{"compound": "Ca3Fe2O5I2", "space_group": "I4/mmm, tetragonal", "method": "MACE-MPA-0 (machine-learned potential)", "elastic stiffness coefficient c44 [GPa]": 11.50, "Voigt-Reuss-Hill Poisson ratio ν_VRH": 0.294, "polycrystalline longitudinal sound velocity [km s⁻¹]": 4.506, "S-wave velocity of the polycrystalline material [km s⁻¹]": 2.433, "Debye temperature from elastic wave velocities [K]": 298.0}
{"compound": "Ba5TaSb3O15", "space_group": "P3m1, trigonal", "method": "MACE-MPA-0 (machine-learned potential)", "elastic stiffness coefficient c44 [GPa]": 28.76, "Voigt-Reuss-Hill Poisson ratio ν_VRH": 0.368, "polycrystalline longitudinal sound velocity [km s⁻¹]": 4.672, "S-wave velocity of the polycrystalline material [km s⁻¹]": 2.132, "Debye temperature from elastic wave velocities [K]": 289.7}
{"compound": "HgCd5S4Te2", "space_group": "P3m1, trigonal", "method": "DFT (r2SCAN)", "elastic stiffness coefficient c44 [GPa]": 12.51, "Voigt-Reuss-Hill Poisson ratio ν_VRH": 0.369, "polycrystalline longitudinal sound velocity [km s⁻¹]": 3.582, "S-wave velocity of the polycrystalline material [km s⁻¹]": 1.632, "Debye temperature from elastic wave velocities [K]": 179.2}
{"compound": "CaCdGa3", "space_group": "I-4m2, tetragonal", "method": "PET-MAD-S 1.6 (machine-learned potential)", "elastic stiffness coefficient c44 [GPa]": 26.55, "Voigt-Reuss-Hill Poisson ratio ν_VRH": 0.279, "polycrystalline longitudinal sound velocity [km s⁻¹]": 4.024, "S-wave velocity of the polycrystalline material [km s⁻¹]": 2.228, "Debye temperature from elastic wave velocities [K]": 268.4}
{"compound": "Ga4In3N7", "space_group": "R3m", "method": "PET-OMAD-S (machine-learned potential)", "elastic stiffness coefficient c44 [GPa]": 57.48, "Voigt-Reuss-Hill Poisson ratio ν_VRH": 0.301, "calculated Vickers hardness (empirical relation) [GPa]": 10.54, "polycrystalline longitudinal sound velocity [km s⁻¹]": 6.133, "S-wave velocity of the polycrystalline material [km s⁻¹]": 3.272, "Debye temperature from elastic wave velocities [K]": 461.3}
{"compound": "HfMnIr2Co2Al2", "space_group": "P-4m2, tetragonal", "method": "MACE-MPA-0 (machine-learned potential)", "elastic stiffness coefficient c44 [GPa]": 120.2, "Voigt-Reuss-Hill Poisson ratio ν_VRH": 0.326, "polycrystalline longitudinal sound velocity [km s⁻¹]": 5.031, "S-wave velocity of the polycrystalline material [km s⁻¹]": 2.557, "Debye temperature from elastic wave velocities [K]": 355.2}
{"compound": "PtCu8", "space_group": "I4/mmm", "method": "EAM (force field)", "elastic stiffness coefficient c44 [GPa]": 86.92, "Voigt-Reuss-Hill Poisson ratio ν_VRH": 0.310, "polycrystalline longitudinal sound velocity [km s⁻¹]": 4.294, "S-wave velocity of the polycrystalline material [km s⁻¹]": 2.253, "Debye temperature from elastic wave velocities [K]": 330.7}
{"compound": "VMn3Pd12", "space_group": "P4/mmm, tetragonal", "method": "SevenNet-0 (machine-learned potential)", "elastic stiffness coefficient c44 [GPa]": 64.87, "Voigt-Reuss-Hill Poisson ratio ν_VRH": 0.337, "polycrystalline longitudinal sound velocity [km s⁻¹]": 4.088, "S-wave velocity of the polycrystalline material [km s⁻¹]": 2.028, "Debye temperature from elastic wave velocities [K]": 273.7}
{"compound": "In4GaN4Bi", "space_group": "R3m, rhombohedral", "method": "SevenNet-0 (machine-learned potential)", "elastic stiffness coefficient c44 [GPa]": 13.07, "Voigt-Reuss-Hill Poisson ratio ν_VRH": 0.361, "polycrystalline longitudinal sound velocity [km s⁻¹]": 3.655, "S-wave velocity of the polycrystalline material [km s⁻¹]": 1.705, "Debye temperature from elastic wave velocities [K]": 215.5}
{"compound": "Ni2CuSn4", "space_group": "R-3m, rhombohedral", "method": "PET-OMat-S (machine-learned potential)", "elastic stiffness coefficient c44 [GPa]": 44.04, "Voigt-Reuss-Hill Poisson ratio ν_VRH": 0.307, "polycrystalline longitudinal sound velocity [km s⁻¹]": 4.116, "S-wave velocity of the polycrystalline material [km s⁻¹]": 2.171, "Debye temperature from elastic wave velocities [K]": 269.8}
{"compound": "Y2Pt5Si2", "space_group": "P4/mmm", "method": "DFT (r2SCAN)", "elastic stiffness coefficient c44 [GPa]": 88.08, "Voigt-Reuss-Hill Poisson ratio ν_VRH": 0.340, "polycrystalline longitudinal sound velocity [km s⁻¹]": 4.364, "S-wave velocity of the polycrystalline material [km s⁻¹]": 2.148, "Debye temperature from elastic wave velocities [K]": 278.5}
{"compound": "Ta3Nb4", "space_group": "R3m, rhombohedral", "method": "SevenNet-0 (machine-learned potential)", "elastic stiffness coefficient c44 [GPa]": 19.28, "Voigt-Reuss-Hill Poisson ratio ν_VRH": 0.475, "polycrystalline longitudinal sound velocity [km s⁻¹]": 4.058, "S-wave velocity of the polycrystalline material [km s⁻¹]": 0.877, "Debye temperature from elastic wave velocities [K]": 113.2}
{"compound": "CdGa2GeAs4", "space_group": "I-42m, tetragonal", "system": "same cell size and shape as CdGa2SnAs4", "method": "PET-OMat-S+D3(BJ) (machine-learned potential)", "elastic stiffness coefficient c44 [GPa]": 36.28, "Voigt-Reuss-Hill Poisson ratio ν_VRH": 0.241, "polycrystalline longitudinal sound velocity [km s⁻¹]": 4.095, "S-wave velocity of the polycrystalline material [km s⁻¹]": 2.391, "Debye temperature from elastic wave velocities [K]": 268.0}
{"compound": "Na2InAlS4", "space_group": "I-4, tetragonal", "method": "PET-OMat-S (machine-learned potential)", "elastic stiffness coefficient c44 [GPa]": 20.04, "Voigt-Reuss-Hill Poisson ratio ν_VRH": 0.333, "polycrystalline longitudinal sound velocity [km s⁻¹]": 4.367, "S-wave velocity of the polycrystalline material [km s⁻¹]": 2.185, "Debye temperature from elastic wave velocities [K]": 248.6}
{"compound": "CrCo2Ni9", "space_group": "P4/mmm, tetragonal", "method": "MACE-MPA-0 (machine-learned potential)", "elastic stiffness coefficient c44 [GPa]": 137.5, "Voigt-Reuss-Hill Poisson ratio ν_VRH": 0.282, "polycrystalline longitudinal sound velocity [km s⁻¹]": 6.398, "S-wave velocity of the polycrystalline material [km s⁻¹]": 3.528, "Debye temperature from elastic wave velocities [K]": 525.2}
{"compound": "SrFeAlSe4", "space_group": "P4/nbm, tetragonal", "method": "MACE-MPA-0 (machine-learned potential)", "elastic stiffness coefficient c44 [GPa]": 9.95, "Voigt-Reuss-Hill Poisson ratio ν_VRH": 0.304, "polycrystalline longitudinal sound velocity [km s⁻¹]": 3.190, "S-wave velocity of the polycrystalline material [km s⁻¹]": 1.692, "Debye temperature from elastic wave velocities [K]": 187.3}